Computed values

ScTeCl (Cmcm) was studied in HSE06, where its computed minimum direct energy gap equals 1.51 eV.